Simulation summary

When Bi2As4SeTe8 (space group #8) (using the Bi2Sb4SeTe8 cell parameters) is calculated with r2SCAN+D3(BJ), the ⟨dNN⟩ is 2.839 Å and the average distance from the As site to its 6 nearest neighbors is 2.967 Å.